gahnite (ZnAl2O4), Ru substituting for Al (Ru_Al), 1-in-8 replacement by DFT (r2SCAN) => energy of substitution 6.51 eV
CaPdNiP2, film, in (100) orientation,, film thickness ~8 Å by WC => DOS near EF (about ±0.2 eV) 0.410 states/eV per atom
YGeS (space group P4/nmm), (101) surface, 17.2 Å film by mBEEF => E_vac − EF 4.48 eV
Ba2Cu2O3, film, in (100) orientation,, ~13 Å thick, indexed on the ordered crystal's axes, outermost Ba replaced by Ca by DFT-PBEsol => IP 4.00 eV
Cu2CdI4 (space group Fmm2) by DFT (r2SCAN) => harmonic mean of the directional hole effective masses 0.672 m_0
BaSrYTaO6 (space group I-4) by DFT-PBEsol => formation enthalpy -3.29 eV per atom
Al3P2As (space group P3m1), Ge substituting for As (Ge_As), 1-in-4 replacement by hybrid DFT (HSE06) (remark: doubtful: a missing or small moment may come from starting with too little spin, or none) => net magnetic moment of the simulation cell (spin only) 0.000 Bohr magnetons, largest single-site spin moment (m_max) 0.000 Bohr magnetons
HfTe3 (space group P21/m), W substituting for Hf (W_Hf), 1-in-8 replacement by rev-vdW-DF2 => DOS near EF (about ±0.4 eV) 0.310 states/eV per atom
InGeS3, 2D slab by r²SCAN+D3(BJ)-ATM => conduction band minimum below the vacuum level 4.40 eV
Zr3Co4Ge4 (space group Immm) by DFT-PBEsol => bulk modulus K 181 GPa
CdSn4Se5 (space group I4/m) by DFT (r2SCAN) => formation enthalpy -0.45 eV per atom
NiCN2 (space group Cmcm), P substituting for N (P_N), 1-in-16 replacement by hybrid DFT (HSE06) (remark: doubtful) => calculated largest Eg near the Fermi energy 1.907 eV, net magnetic moment of the simulation cell (spin only) 0.000 Bohr magnetons
PdAgO3 (space group Cmmm), N substituting for O (3-fold site), 1 in 18 by hybrid DFT (HSE06) => energy of substitution 2.72 eV
ordered Ta0.5Nb0.5C (space group R3m), neutral Nb-site vacancy (V_Nb), 28-site supercell, all Δμ = 0 relative to the elemental phases by DFT-PBEsol => formation enthalpy 6.54 eV
Ba2Ag4InSn3 (space group P-4m2), neutral In-on-Ba antisite, 30-atom cell by DFT (r2SCAN) => DOS near EF (about ±0.4 eV) 0.475 states/eV per atom
Si3CSn2 (space group Cm) by DFT (r2SCAN) => DOS near EF (about ±0.4 eV) 0.071 states/eV per atom
La2AuZnSi2 (space group P-6m2) by hybrid DFT (HSE06) => DOS near EF (about ±0.2 eV) 0.650 states/eV per atom
Cs4HF3 (space group Pm-3m), neutral H-site vacancy (V_H), 32-site supercell, all Δμ = 0 relative to the elemental phases by DFT (r2SCAN) => formation enthalpy 1.02 eV
NaAgTl2F6 (space group R3), Cl substituting for F (Cl_F) (2-fold site), 1-in-18 replacement by OFR2 (remark: doubtful: it includes the strain energy of another functional's geometry) => energy of substitution 1.25 eV
Fe3Pt4Ni2(100) slab (space group C2/m), 15.7 Å slab by DFT (r2SCAN) => specific surface energy 2.16 J/m²
MgAg2GeTe4 (space group I-42m), (100) surface, 6.3 Å film by hybrid DFT (HSE06) => calculated Eg (direct) 2.205 eV
ScAgTe2 (space group P-3m1), (11-20) surface, 10.4 Å film by hybrid DFT (HSE06) => specific surface energy 0.46 J/m²
ordered TaTe1.25S0.75 (space group Pm) by PET-OMAD-S (machine-learned potential) (remark: doubtful: it includes the strain energy of another functional's geometry) => energy of mixing ΔE_mix (reference states: TaS2 and TaTe2, both in space group R3m) 6.636 meV/atom
AgCl, film, in (001) orientation,, film thickness ~8 Å by DFT (LDA) => IP 5.53 eV
HfTeHI (space group R3m), 2D slab, 2 ML by SCAN (remark: doubtful) => conduction band minimum below the vacuum level 2.44 eV
CoPdZrSi2 (space group F222) by PET-OMat-S (machine-learned potential) => G_Hill 72.86 GPa, VRH-averaged elastic modulus E 190.7 GPa, energy of mixing ΔE_mix (reference states: Co2ZrSi2 and Pd2ZrSi2, both in space group I4/mmm) 55.00 meV/atom, VRH Poisson's ratio 0.308, longitudinal acoustic velocity (polycrystalline average) 6.120 km/s, shear sound speed (polycrystalline) 3.222 km/s
A15 Nb3Pt (space group Pm-3n) by DFT (LDA) (remark: doubtful: the average over energy may be far from the value at the Fermi level itself, and can even change the other way) => DOS near EF (about ±0.4 eV) 1.116 states/eV per atom
TiWCoPtSi4 (space group Cm) by PET-OMat-S (machine-learned potential) => formation enthalpy -0.36 eV per atom
CoCuAl3 (space group R3m) by DFT (r2SCAN) => DOS near EF (about ±0.2 eV) 0.380 states/eV per atom, near-EF spin polarization -26.82 %, largest single-site spin moment (m_max) 1.717 Bohr magnetons
PdSe2 (space group Pa-3), Mg substituting for Pd (Mg_Pd), 1-in-8 replacement by DFT (r2SCAN) => DOS near EF (about ±0.4 eV) 0.527 states/eV per atom
YbAu2 (space group I4/mmm), (110) surface, 10.3 Å film by DFT (r2SCAN) => specific surface energy 0.81 J/m²
HfVMn4 (space group F-43m), Zr substituting for Hf, 1 in 4 by DFT-PBEsol => DOS near EF (about ±0.4 eV) 1.438 states/eV per atom, near-EF spin polarization 7.54 %, net magnetic moment of the simulation cell (spin only) 8.264 Bohr magnetons, largest single-site spin moment (m_max) 0.565 Bohr magnetons